With DFT-r2SCAN, we obtain for orthorhombic La<sub>3</sub>Y<sub>3</sub>Au<sub>4</sub> (Amm2) a N(E<sub>F</sub>) with SOC of 0.94 per eV per atom.